Computed values

* shorted capacitor of polar (Pca21) Hf0.5Zr0.5O2 (001) on Ti-ended TiN(111) and under Mo(110), 8 cation planes thick, ordered alloy, rock-salt TiN and bcc Mo strained to fit the film, abrupt single-domain model, polarization counted from cubic fluorite, polarized toward the top interface: RPBE on r²SCAN+rVV10 geometries (remark: not checked against measurements) E_⊥ in the film (normal to the film plane, negative if opposing P) 3.3 MV/cm
* free-standing (111) slab of nonpolar orthorhombic (Pbcn) ZrO2 with 3 cation layers, indices based on a 5.0 × 5.6 × 5.2 Å unit cell, bare surfaces: r²SCAN+rVV10 (remark: not checked against measurements; the Pbcn crystal isn't quite a minimum; it may have no barrier to the lower form; only metastable) modulus of the in-plane polar displacement u_IP (cations relative to anions, slab centre) 0.147 Å, mid-film cation–anion polar displacement (out-of-plane magnitude) 0.031 Å
* a-InGaO (In:Ga = 2:1), In atom (bonded to 6 O at 2.08 to 2.38 Å), defect-free quenched configuration #7: r²SCAN with semicore states (remark: such values missed their lab check, which had only other elements; a learned potential made the glass) indium-115 quadrupolar coupling C_Q 287 MHz
* rutile MgF2, Br on the F site (BrF): r2SCAN unpaired electron count at charge +4 0.0, unpaired electron count at charge +3 1, unpaired electron count at charge +2 0.0, unpaired electron count at charge +1 1, unpaired electron count at charge 0 0.0, on-site magnetic moment of Br in the +3 charge state, integrated over the PAW sphere 0.53 μB
* MgZnO2 (Pmc21) with Mo replacing 6.25% of the Mg atoms, i.e. 1.3×10²¹ Mo atoms per cm³, ordered alloy, periodic array of neutral dopants, at the undoped r2SCAN lattice, site symmetry 1, no spin-orbit coupling: r2SCAN (remark: not checked against measurements; another form is close in energy, and other methods may prefer it) Mo character of the CBM 13 %, CB edge exchange splitting (minority spin minus majority spin) 0.142 eV
* a-GaZnO (Ga:Zn = 2:1), O atom (bonded to 2 Ga and 2 Zn at 1.85 to 2.15 Å), defect-free quenched configuration #3: r²SCAN with semicore states (remark: such values missed their lab check; a learned potential made the glass) ¹⁷O C_Q -2.54 MHz
* rhombohedral YOF (R-3m), As on the O site (AsO): DD-RSH-CAM minimum As–O interatomic distance in charge state +1 1.93 Å, off-center distance of the As dopant, charge state +1 0.40 Å, minimum As–Y interatomic distance in charge state 0 2.60 Å, off-center distance of the As dopant, charge state 0 0.45 Å, minimum As–Y interatomic distance in charge state -1 2.56 Å, off-center distance of the As dopant, charge state -1 0.57 Å
* zinc-blende CdS (F-43m), Pb on the Cd site (PbCd), chemical potentials referenced to the elemental phases: r²SCAN with HSE06 band edges (remark: not checked against measurements) E_form (E_F at midgap) 1.09 eV, ground-state defect charge for E_F − E_V = E_g/2 0.00 e
* MoO2Cl2 adsorption on SH- and H-covered Ge(100)-2×1, one SH and one H per dimer, all SH on the same side of the row, associative (non-dissociative) adsorption at 0.78 nm⁻²: r²SCAN+rVV10 slab deformation energy 0.16 eV, E(adsorbate in adsorbed geometry) − E(relaxed free adsorbate) 0.50 eV, E_int between the deformed adsorbate and surface -1.32 eV, nonlocal dispersion component of E_ads -0.40 eV, change in zero-point vibrational energy on adsorption 0.02 eV, maximum harmonic frequency of the adsorbate 1000 cm-1
* monoclinic HfO2, Y–La complex (YHf–LaHf), charge -1, spin 1/2, about C1 symmetry, nucleus: O with 3 Hf at 2.13 to 2.21 Å and 1 La at 2.43 Å, 4.44 Å from the atom with the most spin: PBEsol on HSE06 geometries (remark: this charge is never the stable one) ¹⁷O hyperfine coupling (A_xx + A_yy + A_zz)/3 -2.92 MHz, anisotropic ¹⁷O hyperfine coupling constant b (A∥ = a + 2b) -3.90 MHz, nuclear quadrupole coupling constant of ¹⁷O 0.76 MHz, N↑ − N↓ in the atom's Voronoi cell 0.024 electrons
* bare (010)-oriented β-Ga2O3 surface, surface Ga atom (bonded to 3 O, and to C of the adsorbate; 0.1 Å above the adsorbate-free surface's top heavy atom) beside reacted ZnEt2 (split into C2H5Zn (on Ga and O) and C2H5 (on Ga)), adsorbed at an areal density of 0.73/nm²: PBEsol ΔSCF on r²SCAN+rVV10 geometries (remark: its lab check passed, but had no case like this; the surface is metastable, as it has a lower form; its calibration, in a metal, may not carry over; other products may be lower) Ga 2p3/2 binding energy (referenced to the vacuum level of the adsorbate-free surface, calibrated to one measured line) 1122.52 eV
* zinc-blende GaP (F-43m), Os on the Ga site (OsGa), overall spin moment 2 μB when the defect charge is -1, 3 μB when it is -2: HISS (remark: the spin is unsure; such values missed their lab check) photoluminescence linewidth at 0 K for recombination of a conduction-band electron with the defect in charge state -1 0.14 eV, 0 K emission peak width (FWHM) for capture of a VBM hole by the -2 charge state 0.15 eV